rhombohedral ordered Hg$_{0.4}$Zn$_{0.6}$S$_{0.4}$Te$_{0.6}$ in R3m, -1% biaxial strain in the (10-10) plane | r²SCAN+rVV10 | volume: 26.7 Å3/atom